Calculated properties

According to r²SCAN, MgMn6Se5Te2 [#160] (lattice fixed to that of MgZn6Se5Te2) has a total magnetic moment per atom of 2.14 μB/atom.

At the r²SCAN level, Sr2CoN2O8 [C2/m] (at 8 GPa) (remark: doubtful: differences from other cells or methods may come from unequal k-meshes, smearings or other settings) shows a total magnetic moment per atom of 0.08 μB/atom.